Compound, Space group, System, Functional, Workfunction [eV]
(0001)-oriented LaAuGe surface, P6₃mc, "outermost layer La, subsurface Ge", r²SCAN, 3.3
(110)-oriented MnFe₃Al₂ surface, Cmmm, "outermost layer Al, subsurface Fe and Al", r²SCAN, 4.0
ScAuSi, P-6m2, "(10-10) surface, ending in Si over Sc", r²SCAN, 4.9
(101̄1)-oriented Ta₂GaC MAX phase surface, P6₃/mmc, "outermost layer C, subsurface Ga", r²SCAN, 4.5
geversite (platinum diantimonide), -, "(110)-oriented surface, outermost layer PtSb, subsurface Sb", r²SCAN, 4.7
(0001)-oriented Zr₆CO surface, P3̄1c, "outermost layer 3 Zr, subsurface C", r²SCAN, 4.2
(001)-oriented ytterbium dirhodium disilicide surface, I4/mmm, "outermost layer Yb, subsurface Si", r²SCAN, 2.8
(100)-oriented NiPd₃ surface, P4/mmm, "outermost layer half a plane of NiPd, subsurface 2 Pd", r²SCAN, 4.6
(310)-oriented Sr₃Hg₂ surface, P4/mbm, "outermost layer Hg, subsurface Sr", r²SCAN, 2.8
(210)-oriented Y₃ZnN surface, Pm3̄m, "outermost layer Y (out of Y₂N), subsurface YZn", r²SCAN, 2.7
(101)-oriented Ba₅Sn₃ surface, I4/mcm, "outermost layer Ba, subsurface Ba and Sn", r²SCAN, 2.1
(0001)-oriented SmMgPd surface, P6̄2m, "outermost layer Mg₃Pd₂, subsurface Sm₃Pd", r²SCAN, 3.5
(010)-oriented Ba₃Ag surface, Cmcm, "outermost layer Ba, subsurface 2 Ba", r²SCAN, 2.6
(101̄1)-oriented titanium tin carbide MAX phase surface, -, "outermost layer Ti, subsurface C", r²SCAN, 3.3
(201)-oriented Rh₅Ga₂As surface, Pbam, "outermost layer RhGa, subsurface Rh", r²SCAN, 4.8
(101̄1)-oriented Zn₂GaCr₃Te₈ surface, R3̄m, "outermost layer Cr, subsurface Zn", r2SCAN+rVV10, 3.9
(0001)-oriented Sc₂BiSb surface, P6₃/mmc, "outermost layer half a plane of Bi, subsurface Sc", r2SCAN+rVV10, 4.9
(101̄1)-oriented Eu₂PI surface, R3̄m, "outermost layer I, subsurface Eu", r2SCAN+rVV10, 3.5
kesterite Cu2ZnSnSe4, I-4, "(001) surface, ending in 2 Se over CuZn", r²SCAN, 5.7
(103)-oriented BaMg₂Ge₂ surface, I4/mmm, "outermost layer Mg, subsurface Ge", r²SCAN, 3.3
(101̄1)-oriented Ca₄Ag₃Bi surface, R3̄m, "outermost layer Ca, subsurface Ag", r²SCAN, 2.8
(021)-oriented Ti₃SnC surface, Cmcm, "outermost layer Sn, subsurface Ti", r²SCAN, 4.2
CaIr2O6, Pnma, "(100) surface, ending in 2 O over O", r²SCAN, 6.8
(103)-oriented Ba₄Bi₃O₁₀ surface, I4/mmm, "outermost layer BiO, subsurface O and O", r²SCAN, 4.2
(0001)-oriented Sc₂Pt₄GaAl surface, P3̄m1, "outermost layer Pt, subsurface Ga", r²SCAN, 4.7
(101)-oriented holmium nickel borocarbide surface, I4/mmm, "outermost layer Ho, subsurface Ni", r²SCAN, 2.6
LaScSb, I4/mmm, "(103) surface, ending in Sc over Sb", r2SCAN+rVV10, 3.3
(001)-oriented GdCuAs₂ surface, P4/nmm, "outermost layer half a plane of As, subsurface Gd", r²SCAN, 5.1
(0001)-oriented Tb₅Sb₃ surface, P6₃/mcm, "outermost layer Tb₃Sb₃, subsurface 2 Tb", r2SCAN+rVV10, 3.6
(010)-oriented YAlSi surface, Cmcm, "outermost layer half a plane of Al, subsurface Si", r²SCAN, 4.2
Sr2Ti2As2OF2, I4/mmm, "(101) surface, ending in As over Ti", r²SCAN, 4.4
(111)-oriented HfTaCr₄ surface, F4̄3m, "outermost layer 3 Cr, subsurface Hf", r²SCAN, 5.0